[r2SCAN] monoclinic Ta2NiP(100) surface [P21/m], terminated by NiP over 2 Ta: mean of the two principal surface stresses (tension positive) = 3.0 N/m
[r2SCAN] orthorhombic Zr3Co(021) surface [Cmcm], terminated by Zr over ZrCo: mean of the two principal surface stresses (tension positive) = -0.1 N/m
[r2SCAN] tetragonal NbBe12(110) surface [I4/mmm], terminated by half a plane of Be over 2 Be and 2 Be: mean of the two principal surface stresses (tension positive) = 2.3 N/m
[r2SCAN] Ca4Pt3Au [P4/mmm], (101) surface, ending in half a plane of PtAu over 2 Ca: mean of the two principal surface stresses (tension positive) = 1.0 N/m
[r2SCAN] Nb12O29 [C2/m], (001) surface, ending in 2 O over O, 2 O and 3 Nb: mean of the two principal surface stresses (tension positive) = 2.7 N/m
[r2SCAN] tetragonal Pd3As(110) surface [I-4], terminated by 2 Pd over PdAs: mean of the two principal surface stresses (tension positive) = 1.5 N/m
[r2SCAN] tetragonal Sr3Sc2O6(001) surface [I4/mmm], terminated by O over Sr: mean of the two principal surface stresses (tension positive) = 1.4 N/m
[r2SCAN] orthorhombic ScPtGe(100) surface [Pnma], terminated by half a plane of Sc over PtGe: mean of the two principal surface stresses (tension positive) = 0.2 N/m
[r2SCAN] Cr2B3 [Cmcm], (010) surface, ending in Cr over B: mean of the two principal surface stresses (tension positive) = 1.7 N/m
[r2SCAN] Cs2Zn(N3)4 [Pca21], (100) surface, ending in Cs over 3 N: mean of the two principal surface stresses (tension positive) = 0.1 N/m
[r2SCAN] monoclinic AgSnF5(100) surface [C2/c], terminated by F over F and AgSnF: mean of the two principal surface stresses (tension positive) = 0.2 N/m
[r2SCAN] trigonal LaYCu2Si2(0001) surface [P-3m1], terminated by half a plane of La over CuSi: mean of the two principal surface stresses (tension positive) = 0.5 N/m
[r2SCAN] cubic Nb6RuPd(110) surface [Pm-3], terminated by half a plane of Nb over 2 Nb and RuPd: mean of the two principal surface stresses (tension positive) = 1.8 N/m
[r2SCAN+rVV10] LiBa2N [P42/nmc], (001) surface, ending in BaN over Ba: mean of the two principal surface stresses (tension positive) = 0.8 N/m
[r2SCAN+rVV10] Sn2P2Se6 [P21/c], (011) surface, ending in Se over Sn: mean of the two principal surface stresses (tension positive) = 0.1 N/m
[r2SCAN] orthorhombic W2MoCoB3(130) surface [Cmcm], terminated by 2 B over W2B: mean of the two principal surface stresses (tension positive) = 4.6 N/m